DFT results

rev-vdW-DF2 predicts that Cu(cyclo[CCHCHCHCH]) adsorbed on Al/Cu-terminated η2-CuAl(001) (axes b < c < a) has a shortest copper-copper bond from adsorbate to surface of 2.38 Å, a shortest interfacial Cu–Al bond, adsorbate Cu to surface Al of 2.50 Å, a shortest interfacial C–Al bond, adsorbate C to surface Al of 1.97 Å, a maximum Cu–C bond distance in the adsorbate of 2.29 Å and a longest C-C bond length in the adsorbate of 1.44 Å.